Computed values

We ran r2SCAN on an In atom (bonded to 6 O at 2.04 to 2.37 Å) in amorphous InGaZnO4 generated with a cooling rate of 3 K/ps (defect-free, quenched sample 1) (remark: such values missed their lab check, which had only other elements; a learned potential made the glass; the sign means little, as η is near 1) and found that its quadrupole coupling C_Q of ¹¹⁵In is 165 MHz and its field-gradient asymmetry η is 0.93.